Calculated properties

formula, symmetry, system, theory, result
Ge5Si2C, P3m1, +1.5% uniaxial strain along [11-20], DFT (PBEsol), lattice constant a 3.783 Å; lattice constant c 12.51 Å; density 4.575 g/cm³; mean distance to the nearest neighbour 2.259 Å; shortest distance from C to its first shell of neighbours 2.014 Å; longest distance from C to its first shell of neighbours 2.278 Å
Cu5AgPt2, Cmmm, +0.75% biaxial strain in the (010) plane, DFT (PBEsol), lattice constant a 7.285 Å; lattice constant b 7.506 Å; lattice constant c 3.817 Å; density 12.98 g/cm³; mean distance to the nearest neighbour 2.585 Å; shortest distance from Ag to its first shell of neighbours 2.615 Å
Ni5La3P, Imma, -, DFT (PBE), lattice constant a 7.351 Å; lattice constant b 12.83 Å; lattice constant c 6.907 Å
Al2PAs, P3m1, -3% biaxial strain in the (11-20) plane, DFT (PBEsol), lattice constant a 3.870 Å; lattice constant c 18.82 Å; density 3.179 g/cm³; mean distance to the nearest neighbour 2.361 Å; shortest distance from P to its first shell of neighbours 2.338 Å; longest distance from P to its first shell of neighbours 2.381 Å